PaOs₂Si₂ (I4/mmm) / r2SCAN / average volume per atom 17 Å³/atom
SnSb₂I₂ (P3̄m1), H in an interstitial position / r2SCAN+rVV10, against HSE06's band edges / formation energy of H_i⁺ at the VBM 1.58 eV
CaAlSiN3 (Cc), (100) surface / r2SCAN (remark: may be polar) / surface energy σ 2.1 J m-2
RbCuHfSeS₂ (Cmcm), elements: metals / r2SCAN / minimum swap energy ΔE_swap over pairs of unlike atoms 2.28 eV
MgAl₂Si₂O₈ (Cmce) / DD-RSH-CAM / computed difference between the lowest direct and fundamental band gaps (E_dir − E_g) in DD-RSH-CAM 0.14 eV
K24Mg3InI32 (Fm-3m) / HSE06 / computed energy gap including spin-orbit interaction 1.05 eV
Be₂TeO₅ (100) surface (C2/c) / r2SCAN / surface energy σ 0.9 J m-2
SnGeSe₄ (I4̄) / the study of doping limits (r2SCAN+rVV10, against HSE06's band edges) / VBM-referenced Fermi energy at the hole-doping limit -0.11 eV